DFT results

| Compound | Case | Method | Remark | Energy relative to the perovskite phase [meV per formula unit] |
|---|---|---|---|---|
| defect-pyrochlore AgTaO3 | stress-free | HSE06 on r2SCAN+rVV10 geometries | not checked against measurements; the defect-pyrochlore cell's phonons weren't tested | 137.4 |
| defect-pyrochlore CaGeO3 | stress-free | r2SCAN+rVV10 | not checked against measurements; the defect-pyrochlore cell's phonons weren't tested | 1399.6 |
| defect pyrochlore BaCeO3 | fully relaxed | HSE06 on r2SCAN+rVV10 geometries | not checked against measurements; the defect-pyrochlore cell's phonons weren't tested | 1052.7 |